Formula, Space group, System, Method, Calculated E_gap [eV]
Li2Pt2La4In7Mg, P1, biaxially strained by -1.5% in the (001) plane, GGA-PBEsol, 0.0
Na2BeF4, I-42m, -, PBEsol+D3(BJ), 6.8
Co4Nb3Ge4, Immm, -, HSE, 0.0
Hf2InCuO6, R3, -, sX-LDA, 3.6